DFT results

According to PET-OMat-S (machine-learned potential), Gd2Ag2In (P4/mbm) (on the lattice of Gd2Ni2In) has a C44 of 59.26 GPa, a VRH Poisson's ratio of 0.385, a speed of sound (longitudinal, polycrystalline) of 3.891 km s⁻¹, a transverse sound velocity vt of the polycrystalline aggregate of 1.681 km s⁻¹ and a θD from the mean sound velocity of 206.1 K.
At the GGA-PBEsol level, NbScSrBaO6 (#146) shows a lowest optical phonon frequency at Γ (imaginary shown as negative) of -33.84 cm-1, an average ε∞ of 5.124, a n∞ (orientational average) of 2.264 and a birefringence (ne − no) of -0.009.
At the r²SCAN level, Ba4Sr3MgSn4 (Pm) shows a volume of 39.3 Å3/atom.
According to HSE, Pd2Ir7La3 (#166) has a volume of 18.3 Å3/atom.